First-principles data

crystal; space group; system; method; remark; result
amorphous Si3N4 with 4.3 NH2 and 4.3 NH per nm²; -; "reaction [C4H7O2]* + Ru(tmm)(CO)3 → [C4H7O2]Ru(tmm)(CO)2* + CO (Ru(tmm)(CO)3 = tricarbonyl(trimethylenemethane)ruthenium) at a full inhibitor layer of butanoic acid (bound by nPrCOOH + NH2* → C4H7O2* + NH3; 4.3 per nm²), less one molecule per cell,, 1.16 nm² cell, gas at 10 Pa"; transition-state theory on optB88-vdW//r2SCAN+rVV10; "not checked against measurements; an unconfirmed saddle; its edge-sharing tetrahedra may be unusually reactive; one patch of a glass that a learned potential made; the slab has a lower form; with estimated vibrations"; "Ea(from adsorbed state, 250 °C) in the Arrhenius rate law 2.04 eV; base-10 logarithm of the unimolecular rate constant from the adsorbed state in s⁻¹ at 250 °C -6.2; log10(k_rev/s⁻¹) at 250 °C 9.9; log10 of the reaction probability at 250 °C -17.4"
hexagonal Lu₅In₃; P6₃/mcm; r2SCAN-relaxed structure; LAK + Boltzmann transport with a constant mean free path; "not checked against measurements; a lower, magnetic state may exist"; "transverse ordinary magnetoresistance Δρ/ρ0 (three-axis mean, B × mean free path = 100 T·nm) 4.0 %; transverse ordinary magnetoresistance Δρ/ρ0 (three-axis mean, B × mean free path = 1000 T·nm) 95 %; relative resistivity change from orbital motion in a longitudinal magnetic field, averaged over three axes at Bℓ = 100 T nm 1.8 %; relative resistivity change from orbital motion in a longitudinal magnetic field, averaged over three axes at Bℓ = 1000 T nm 27 %"
alpha-quartz silica; -; (C_Si + F_O) complex, charge 0, spin 1/2, about C1 symmetry, nucleus: O with 1 C at 1.36 Å and 1 Si at 1.64 Å, 1.36 Å from the atom with the most spin; hybrid DFT (HSE06); -; "isotropic ¹⁷O hyperfine constant A_iso -13.4 MHz; oxygen-17 anisotropic hyperfine constant b, defined by A∥ = a + 2b -17.2 MHz; ¹⁷O NQCC -9.24 MHz; asymmetry parameter η 0.42; Voronoi spin population of the atom 0.090 electrons; s-orbital spin population in the atom's PAW sphere 0.002 electrons"
single gas-phase pair of neutral Cl and Pt atoms; -; lowest state found, referenced to the free atoms; scalar-relativistic ωB97M-V; not checked against measurements; "pair potential V(r) at r = 0.3 Å 7715.6 eV; pair potential V(r) at r = 0.35 Å 5179.4 eV; pair potential V(r) at r = 0.4 Å 3587.7 eV; pair potential V(r) at r = 0.45 Å 2534.4 eV; pair potential V(r) at r = 0.5 Å 1830.1 eV; pair potential V(r) at r = 0.6 Å 1019.7 eV"
amorphous HfO₂ surface with an OH density of 6.7 nm⁻²; -; "reaction Si(nPr)(OMe)3 → Si(nPr)(OMe)2* + OMe* (with further changes of bonds; Si(nPr)(OMe)3 = trimethoxy(propyl)silane), slab cell with a surface area of 1.19 nm²"; r2SCAN+rVV10; "not checked against measurements; one patch of a glass that a learned potential made; other bonds change too"; reaction energy to the adsorbed products, relative to the separated reactants -1.93 eV
splitting of chemisorbed SiHBr into adsorbed SiH and a bromine adatom on Si-terminated Mo₃Si(110); -; -; r2SCAN+rVV10//rev-vdW-DF2; the same calculation in rev-vdW-DF2 missed its lab check; forward barrier Ea,fwd, referenced to the adsorbed reactant 0.35 eV
gas-phase oxidative addition Ir(acac)(CO)2 + N2H4 → Ir(acac)(NH2)2(CO)2; -; acac: acetylacetonate; PBE0-D3(BJ)//ωB97X-D3(BJ); the same calculation in ωB97M-V missed its lab check on transition metals' reaction enthalpies; H(products) − H(reactants) at 298 K -21.2 kJ/mol
monoclinic IGZO; P2/m; Au_Ga, Ga and Zn ordered in rows, charge +1, spin 1/2, about Cs symmetry, nucleus: In with 6 O at 2.13 to 2.23 Å, 4.85 Å from the atom with the most spin, mean of 2 alike; r2SCAN on HSE06 geometries; the isotropic part lacks core polarization; "isotropic part of the ¹¹⁵In hyperfine interaction -5.94 MHz; anisotropic ¹¹⁵In hyperfine interaction constant b (A∥ = a + 2b) 0.28 MHz"
CoSi₂(111) (bare, Si-Co-Si termination); -; "O atom (bonded to C and Si, and to Si of the surface; one of 3 alike) of intact adsorbed Si(OEt)4, coverage 0.91 × 10¹⁴ cm⁻²"; RPBE ΔSCF on r2SCAN+rVV10 geometries; its lab check passed, but had no case like this; O 1s core-level binding energy (CLBE, Fermi-level reference, aligned to one measured peak) 532.61 eV
aluminum interstitial in amorphous W₂C; -; initial guess: largest voids, structure relaxed, mean across sites; RPBE on r2SCAN geometries; "the same calculation in r2SCAN missed its lab check; a learned potential made the glass; the glass settled further at some sites; single hops understate the barrier to diffusion"; "lowest single-hop migration barrier 1.94 eV; E_sol(TS) of the lowest-barrier hop, ref. bulk Al 2.29 eV"
amorphous Ta2O5 with 4.7 OH per nm²; -; "reaction O-H* + Ru(tmm)(CO)3 → O-Ru(CO)3(tmm·H)* (Ru(tmm)(CO)3 = tricarbonyl(trimethylenemethane)ruthenium) at a full inhibitor layer of butanethiol (bound by BuSH + OH* → C4H9S* + H2O; 3.1 per nm²), less one molecule per cell,, 1.27 nm² cell, gas at 10 Pa"; transition-state theory on HSE06-D3(BJ)//r2SCAN+rVV10; "not checked against measurements; an unconfirmed saddle; one patch of a glass that a learned potential made; the product can fall back, so it assumes a further step that takes 1 s; the slab has a lower form; with estimated vibrations"; "lg(r_net / s⁻¹) per site, competing pathways excluded, T = 150 °C -3.6; lg(r_net / s⁻¹) per site, competing pathways excluded, T = 250 °C -5.7; lg(r_net / s⁻¹) per site, competing pathways excluded, T = 350 °C -7.0"
Ru(0001), with a full layer of H in fcc hollows; -; -; rev-vdW-DF2; -; work function φ 5.17 eV
initially bare m-ZrO₂(1̄11) after adsorption of 10.5 HF/nm²; -; removal of one surface atom as H2O(g), A = 1.33 nm² per surface cell; RPBE//r2SCAN+rVV10; "not checked against measurements; a rebuilt layer, which a real surface needn't reach; an upper bound"; lowest-energy removal cost among the sites examined, any ligands taken off the surface 0.56 eV
reaction Al(CH3CH(CH2)CH3)2(dmap)* → Al(CH3CH(CH2)CH3)(dmap)* + CH3CH(CH2)CH3* on Al-terminated θ-CuAl2(001); -; dmap: 1-dimethylamino-2-propoxide; r2SCAN+rVV10//rev-vdW-DF2; the same calculation in rev-vdW-DF2 missed its lab check; "forward barrier Ea,fwd, referenced to the adsorbed reactant 0.81 eV; transition-state energy relative to the gas-phase reactant -0.93 eV"
monoclinic P21/c HfO₂ with 3.12% cation-site Ca doping and 1.56% of O sites vacant for charge compensation; -; stress-free, Hf₃₁CaO₆₃ SQS supercell, one configuration; hybrid DFT (HSE06); -; "tr(ε^S)/3 (static, relative) 16.8; lowest principal static κ at fixed strain 14.4; intermediate principal value of the clamped static dielectric tensor 17.5; ε_max^S (static, largest principal value) 18.7"
MoOI adsorbed on Mo(321); -; -; rev-vdW-DF2; this method missed its lab check; "ΔE_ads (negative for stable adsorption) -7.55 eV; formation energy referenced to solid Mo and gas-phase HI, H₂O and H₂ -4.11 eV"